Computed values

r2SCAN on HSE06 geometries predicts that the (O_i + Si_C) complex in 4H-carborundum (space group #186) (4H polytype, charge +1, spin 1/2, on the quasi-cubic site of C, about C1 symmetry, nucleus: C with 4 Si at 1.89 to 1.91 Å, 2.88 Å from the atom with the most spin) (remark: this charge is never the stable one; in a test radical the isotropic part was over 25% off the all-electron value) has a ¹³C isotropic hyperfine parameter a_iso of 96.1 MHz and a b(¹³C) (where A∥ = a + 2b) of 14.4 MHz.
r2SCAN on HSE06 geometries predicts that Ga on C's site in C (space group Fd-3m) (charge 0, spin 1/2, about C3v symmetry, nucleus: C with 4 C at 1.52 to 1.56 Å, 4.17 Å from the atom with the most spin, mean of 3 alike) (remark: in a test radical the isotropic part was over 25% off the all-electron value) has a ¹³C isotropic hyperfine parameter a_iso of 3.14 MHz and a b(¹³C) (where A∥ = a + 2b) of 2.59 MHz.